According to DFT-r2SCAN, Y<sub>12</sub>Zn<sub>6</sub>Sn in Im-3, #204 has an electrons per atom (filled shells, Y 4d) of 2.2, a band centre from the Fermi level (filled shells, Y 4d) of -1.38 eV, an electrons per atom (filled shells, Zn 3d) of 9.9, a band centre from the Fermi level (filled shells, Zn 3d) of -7.44 eV, an electrons per atom (filled shells, Sn 5s) of 1.4 and a band centre from the Fermi level (filled shells, Sn 5s) of -7.73 eV.
At the r2SCAN+rVV10 level, C15H16N2S in P-1 shows an electrons per atom (filled shells, C 2p) of 2.8, a band centre from the valence band top (filled shells, C 2p) of -4.77 eV, an electrons per atom (filled shells, H 1s) of 0.6, a band centre from the valence band top (filled shells, H 1s) of -5.57 eV, an electrons per atom (filled shells, N 2p) of 3.7 and a band centre from the valence band top (filled shells, N 2p) of -6.07 eV.
According to DFT-r2SCAN, La<sub>6</sub>CmO<sub>12</sub> in R-3, #148 has an electrons per atom (filled shells, Cm 5f) of 6.7, a band centre from the valence band top (filled shells, Cm 5f) of -2.03 eV, an electrons per atom (filled shells, O 2p) of 4.7 and a band centre from the valence band top (filled shells, O 2p) of -1.46 eV.
At the DFT-r2SCAN level, MnRhZnGa in F-43m, #216 shows an electrons per atom (filled shells, Mn 3d) of 5.7, a band centre from the Fermi level (filled shells, Mn 3d) of -3.30 eV, an electrons per atom (filled shells, Rh 4d) of 8.6, a band centre from the Fermi level (filled shells, Rh 4d) of -2.78 eV, an electrons per atom (filled shells, Zn 3d) of 9.9 and a band centre from the Fermi level (filled shells, Zn 3d) of -7.71 eV.
At the DFT-r2SCAN level, TiAl in Pnma shows an electrons per atom (filled shells, Ti 3d) of 3.0, a band centre from the Fermi level (filled shells, Ti 3d) of -1.37 eV, an electrons per atom (filled shells, Al 3p) of 2.4 and a band centre from the Fermi level (filled shells, Al 3p) of -2.93 eV.
At the DFT-r2SCAN level, AuSn in Pnma, #62 shows an electrons per atom (filled shells, Au 5d) of 9.6, a band centre from the Fermi level (filled shells, Au 5d) of -4.96 eV, an electrons per atom (filled shells, Sn 5s) of 1.7, a band centre from the Fermi level (filled shells, Sn 5s) of -6.97 eV, an electrons per atom (filled shells, Sn 5p) of 2.5 and a band centre from the Fermi level (filled shells, Sn 5p) of -3.61 eV.
According to DFT-r2SCAN, Yb<sub>2</sub>HgO<sub>4</sub> in C2/m, #12 has an electrons per atom (filled shells, Yb 5d) of 1.2, a band centre from the valence band top (filled shells, Yb 5d) of -3.09 eV, an electrons per atom (filled shells, Yb 4f) of 13.1, a band centre from the valence band top (filled shells, Yb 4f) of -1.34 eV, an electrons per atom (filled shells, Hg 5d) of 9.6 and a band centre from the valence band top (filled shells, Hg 5d) of -6.56 eV.
At the r2SCAN+U level, Ba<sub>2</sub>La<sub>2</sub>Cu<sub>2</sub>Ti<sub>2</sub>O<sub>11</sub> in P4/mmm, #123 shows an electrons per atom (filled shells, Ba 5p) of 5.9, a band centre from the valence band top (filled shells, Ba 5p) of -11.04 eV, an electrons per atom (filled shells, La 5d) of 1.1, a band centre from the valence band top (filled shells, La 5d) of -2.97 eV, an electrons per atom (filled shells, La 4f) of 0.2 and a band centre from the valence band top (filled shells, La 4f) of -1.80 eV.
According to DFT-r2SCAN, Ba<sub>2</sub>Pt<sub>3</sub>RuO<sub>12</sub> in R-3m, #166 has an electrons per atom (filled shells, Ba 5p) of 5.9, a band centre from the Fermi level (filled shells, Ba 5p) of -12.16 eV, an electrons per atom (filled shells, Pt 5d) of 7.3, a band centre from the Fermi level (filled shells, Pt 5d) of -4.49 eV, an electrons per atom (filled shells, Ru 4d) of 5.4 and a band centre from the Fermi level (filled shells, Ru 4d) of -5.11 eV.
According to DFT-r2SCAN, Ba<sub>5</sub>Pd<sub>2</sub>Au<sub>5</sub> in C2/m, #12 has an electrons per atom (filled shells, Ba 5p) of 6.0, a band centre from the Fermi level (filled shells, Ba 5p) of -14.08 eV, an electrons per atom (filled shells, Pd 4d) of 9.7, a band centre from the Fermi level (filled shells, Pd 4d) of -2.44 eV, an electrons per atom (filled shells, Au 5d) of 9.8 and a band centre from the Fermi level (filled shells, Au 5d) of -4.52 eV.
At the r2SCAN+rVV10 level, Pa<sub>2</sub>SeCl<sub>8</sub> in C2/m, #12 shows an electrons per atom (filled shells, Pa 6d) of 2.5, an electrons per atom (filled shells, Pa 5f) of 1.6, a band centre from the valence band top (filled shells, Pa 5f) of -1.76 eV, an electrons per atom (filled shells, Se 4p) of 4.3, a band centre from the valence band top (filled shells, Se 4p) of -0.62 eV and an electrons per atom (filled shells, Cl 3p) of 5.2.
At the DFT-r2SCAN level, PaPtCu in P6<sub>3</sub>/mmc, #194 shows an electrons per atom (filled shells, Cu 3d) of 9.6 and a band centre from the Fermi level (filled shells, Cu 3d) of -3.12 eV.
According to DFT-r2SCAN, Hf3Pd2CuAl3 in P-62m has an electrons per atom (filled shells, Al 3p) of 2.5 and a band centre from the Fermi level (filled shells, Al 3p) of -3.33 eV.
At the DFT-r2SCAN level, ordered In<sub>0.25</sub>Ga<sub>0.5</sub>Al<sub>0.25</sub> in P4/mmm, #123 shows an electrons per atom (filled shells, Ga 4p) of 1.9, a band centre from the Fermi level (filled shells, Ga 4p) of -4.05 eV, an electrons per atom (filled shells, Al 3p) of 1.9 and a band centre from the Fermi level (filled shells, Al 3p) of -4.88 eV.
According to DFT-r2SCAN, TlGaSb<sub>2</sub>O<sub>8</sub> in Cmmm, #65 has an electrons per atom (filled shells, Tl 6s) of 0.7, a band centre from the valence band top (filled shells, Tl 6s) of -5.67 eV, an electrons per atom (filled shells, Tl 6p) of 0.7, a band centre from the valence band top (filled shells, Tl 6p) of -3.35 eV, an electrons per atom (filled shells, Ga 4s) of 0.5 and a band centre from the valence band top (filled shells, Ga 4s) of -6.04 eV.
At the DFT-r2SCAN level, Sr<sub>2</sub>Au<sub>4</sub>In<sub>3</sub>Al in P-4m2, #115 shows an electrons per atom (filled shells, Au 5d) of 9.6, a band centre from the Fermi level (filled shells, Au 5d) of -4.91 eV, an electrons per atom (filled shells, In 5s) of 1.4, a band centre from the Fermi level (filled shells, In 5s) of -5.66 eV, an electrons per atom (filled shells, In 5p) of 2.5 and a band centre from the Fermi level (filled shells, In 5p) of -2.79 eV.
At the DFT-r2SCAN level, Ba<sub>2</sub>PdAgAl<sub>6</sub> in R-3m, #166 shows an electrons per atom (filled shells, Al 3p) of 2.4 and a band centre from the Fermi level (filled shells, Al 3p) of -3.01 eV.
According to r2SCAN+rVV10, TiCuBi in Pmma, #51 has an electrons per atom (filled shells, Ti 3d) of 2.9, a band centre from the Fermi level (filled shells, Ti 3d) of -1.68 eV, an electrons per atom (filled shells, Cu 3d) of 9.6, a band centre from the Fermi level (filled shells, Cu 3d) of -3.59 eV, an electrons per atom (filled shells, Bi 6s) of 1.8 and a band centre from the Fermi level (filled shells, Bi 6s) of -10.84 eV.
According to DFT-r2SCAN, KLaP<sub>4</sub>O<sub>12</sub> in P2<sub>1</sub>, #4 has an electrons per atom (filled shells, P 3p) of 1.1, a band centre from the valence band top (filled shells, P 3p) of -5.55 eV, an electrons per atom (filled shells, O 2p) of 5.0 and a band centre from the valence band top (filled shells, O 2p) of -2.71 eV.
According to r2SCAN+rVV10, Ag<sub>2</sub>PTeSe<sub>4</sub> in P1, #1 has an electrons per atom (filled shells, Ag 4d) of 9.8, a band centre from the Fermi level (filled shells, Ag 4d) of -3.82 eV, an electrons per atom (filled shells, P 3p) of 3.0, an electrons per atom (filled shells, Te 5s) of 1.9, a band centre from the Fermi level (filled shells, Te 5s) of -11.85 eV and an electrons per atom (filled shells, Te 5p) of 3.6.
At the DFT-r2SCAN level, SrPt2GaGe in P4/nmm shows an electrons per atom (filled shells, Ge 4s) of 1.5, a band centre from the Fermi level (filled shells, Ge 4s) of -9.22 eV, an electrons per atom (filled shells, Ge 4p) of 3.0 and a band centre from the Fermi level (filled shells, Ge 4p) of -3.89 eV.
At the DFT-r2SCAN level, LuPtSi in Pnma, #62 shows an electrons per atom (filled shells, Lu 5d) of 2.2, a band centre from the Fermi level (filled shells, Lu 5d) of -3.33 eV, an electrons per atom (filled shells, Lu 4f) of 14, a band centre from the Fermi level (filled shells, Lu 4f) of -4.86 eV, an electrons per atom (filled shells, Pt 5d) of 8.9 and a band centre from the Fermi level (filled shells, Pt 5d) of -4.23 eV.
At the DFT-r2SCAN level, BaAu4Si2 in Cmmm shows an electrons per atom (filled shells, Ba 5p) of 6.0, a band centre from the Fermi level (filled shells, Ba 5p) of -13.32 eV, an electrons per atom (filled shells, Au 5d) of 9.7, a band centre from the Fermi level (filled shells, Au 5d) of -4.85 eV, an electrons per atom (filled shells, Si 3p) of 3.2 and a band centre from the Fermi level (filled shells, Si 3p) of -3.71 eV.
At the r2SCAN+rVV10 level, C<sub>6</sub>H<sub>4</sub>N<sub>2</sub>O<sub>7</sub> in P2<sub>1</sub>, #4 shows an electrons per atom (filled shells, C 2p) of 2.4, a band centre from the valence band top (filled shells, C 2p) of -5.29 eV, an electrons per atom (filled shells, H 1s) of 0.4, a band centre from the valence band top (filled shells, H 1s) of -7.33 eV, an electrons per atom (filled shells, O 2p) of 4.4 and a band centre from the valence band top (filled shells, O 2p) of -4.16 eV.